Computed values

The (110) surface of Ti3Ir2Pd in P4/mmm (8.1 Å film) was studied in PBEsol, where its work function φ equals 4.2 eV.
Within HSE06, a (110)-oriented slab of Mn₂CoZn (ca. 8 Å thick, outermost zinc exchanged for mercury) (remark: doubtful) is found to have a work function φ of 4.3 eV.
SrPd₂Sb₂(100) surface in P4/nmm, #129 (film thickness 6.9 Å) was studied in MS-B86bl, where its work function φ equals 3.8 eV.
MgGa₂Al₂(100) surface in I4/mmm, #139 (film thickness 8.2 Å) was studied in r2SCAN+SOC, where its work function φ equals 4.4 eV.
Within HSE12, BaIr₄Ge₆(001) surface in I4̄2m, #121 (film thickness 9.0 Å) is found to have a work function φ of 4.2 eV.
Within HSE12s, an isolated sheet of Hf₂TaS₃Te₃ is found to have a work function φ of 4.7 eV.
Zr₃MoC₂N₂(010) surface in Cm, #8 (film thickness 8.0 Å) was studied in r2SCAN, where its work function φ equals 3.0 eV.
Ni₆SnSe₂(100) surface in I4mm, #107 (film thickness 3.6 Å) was studied in r2SCAN+rVV10, where its work function φ equals 4.6 eV.
TaRu₅(101̄0) surface in P6̄2m, #189 (film thickness 4.1 Å) was studied in PBEsol, where its work function φ equals 4.6 eV.
Within r2SCAN+D3(BJ)+SOC, ScZr₂Zn₃(101) surface in P4/mmm, #123 (film thickness 12.4 Å) is found to have a work function φ of 3.6 eV.
Within r2SCAN, a (110)-oriented slab of Hf₄C₃N (thickness ≈ 11 Å, indexed as {100} in the underlying cubic cell, O substituted for the outermost C) is found to have a work function φ of 2.7 eV.
BaMnCoP₂(100) surface in I4̄m2, #119 (film thickness 7.6 Å) was studied in PBEsol, where its work function φ equals 3.7 eV.
The (0001) surface of Nb4W3 in R-3m (19.4 Å film) was studied in HSE06, where its work function φ equals 4.1 eV.
Within rev-vdW-DF2, a (010) film of TiIr (about 8 Å thick ({110} on the underlying tetragonal axes)) is found to have a work function φ of 4.6 eV.
A (001) film of SrPd4Bi2 (about 11 Å thick (on the ordered crystal's own axes)) was studied in N12, where its work function φ equals 3.5 eV.
Mg₅VRh₆(010) surface in Cmmm, #65 (film thickness 6.5 Å) was studied in N12, where its work function φ equals 3.9 eV.
Within LDA, the (100) surface of LaSnSe in I4/mmm (8.4 Å film) is found to have a work function φ of 4.5 eV.
Within PBEsol, ZrTi₅(101̄0) surface in P6̄2m, #189 (film thickness 8.9 Å) is found to have a work function φ of 3.3 eV.
La₃InSn₃(100) surface in C2/m, #12 (film thickness 11.4 Å) was studied in PBEsol, where its work function φ equals 3.2 eV.
Co₄ZnGa₃(112̄0) surface in R3̄m, #166 (film thickness 10.0 Å) was studied in HSE06 (remark: doubtful: the cells may be in different spin or electronic states, so their differences needn't come from the stated change), where its work function φ equals 4.6 eV.
The (110) surface of NbRhCuIn in F-43m (6.7 Å film) was studied in vdW-DF3-opt2, where its work function φ equals 4.6 eV.
Within rMS-RPBEl, a (010)-oriented slab of Ru₂CuAl₃ (thickness ≈ 12 Å, indexed as {110} in the underlying cubic cell, Co substituted for the outermost Ru) (remark: doubtful) is found to have a work function φ of 4.4 eV.
Within PBEsol, a (110)-oriented slab of La₅AgZn₄ (ca. 8 Å thick, outermost silver exchanged for lithium) is found to have a work function φ of 3.2 eV.
Pd₃Sb₂(010) surface in Ibam, #72 (film thickness 5.4 Å) was studied in HSEsol, where its work function φ equals 4.4 eV.
The (100) surface of BaPtIn3 in I4mm (4.8 Å film) was studied in PBEsol, where its work function φ equals 3.3 eV.
TiV₅(100) surface in Cmmm, #65 (film thickness 8.6 Å) was studied in HSE06, where its work function φ equals 4.9 eV.
A neutral missing S atom (v_S) (site 1 of 3) in a sheet of FeNb₂S₆ (27-atom host supercell) was studied in PBEsol, where its work function φ equals 5.4 eV.
ZrPdGe(001) surface in Pnma, #62 (film thickness 11.5 Å) was studied in r2SCAN, where its work function φ equals 3.6 eV.
Within r2SCAN, Nb(111) surface in Fd3̄m, #227 (film thickness 15.4 Å) is found to have a work function φ of 4.2 eV. Measurements on Nb (bcc, Im-3m) find a work function of 4.36 eV (single crystal, (111) face).
Within r2SCAN, the (311) surface of L12 Pt3Sn in Pm-3m (7.2 Å film) is found to have a work function φ of 5.0 eV.
Within r2SCAN, NiGe₄(101) surface in P4/nbm, #125 (film thickness 5.7 Å) is found to have a work function φ of 4.7 eV.
Within PBEsol, RhCo₅Ni(112̄0) surface in R3m, #160 (film thickness 6.3 Å) is found to have a work function φ of 4.6 eV.